Computed values

HSE06+D3 run on Bi4SeSTe4 [C2/m], C2/m order with 100% unlike pairs finished: volume = 32.4 Å³/atom
r2SCAN meta-GGA run on monoclinic ordered VRhAs0.75P0.25 [Pm] finished: net magnetic moment = 0.37 μB/atom
rVV10 run on monoclinic C6H6N2OSe2 [P21] finished: shear modulus (Hill average) = 4.91 GPa, Young's modulus (Hill average) = 13.36 GPa, Poisson's ratio (Hill average) = 0.360
GGA-PBEsol run on Rb2TlAs [Amm2] finished: lowest optical phonon at the zone centre (negative if imaginary) = 43.88 cm⁻¹